Simulation summary

At the r²SCAN level, P on Si's site next to P on Si's site in Si2N2O [Cmc21] (charge -2, C1 symmetry) shows a shortest P–N bond length at the defect of 1.528 Å and a net spin magnetic moment of 0 Bohr magnetons.